Simulation summary

At the hybrid DFT (HSE06) level, TiGeO4 [I-4m2] (-2.4% biaxial strain in the (110) plane) shows a wavenumber of the lowest-lying optical phonon at the Brillouin zone centre (negative if imaginary) of 187.6 1/cm.
According to DFT (r2SCAN), Ga3Co4Ge [P4/mmm] has an a-axis lattice constant of 2.859 Å, a c of 11.46 Å, a theoretical density of 9.172 g/cc, a mean nearest-neighbour distance of 2.459 Å, a shortest bond length from Ga to its first coordination sphere of 2.463 Å and a distance from Ga to its farthest first-shell neighbor of 2.524 Å.
According to mBEEF, RbCsS [R-3m] has an average electron effective mass of 0.39 m₀.
According to RS-DDH, CaY2O4 [Cmcm] has a calculated Eg^dir of 5.760 eV.
According to mTASK, RbCsH2Cl4 [I422] has a calculated energy band gap of 8.94 eV.
According to optB88-vdW, GaInCs2Se4 [C2] has a mean atomic volume of 35.5 A^3/atom.
According to DSH, Hf2ZrSSe5 [P3m1] (at 1 GPa) has a calculated Eg^dir of 1.799 eV.
According to hybrid DFT (HSE06), La3K3S3Te2Se [Cm] has a calculated Eg^dir of 3.003 eV.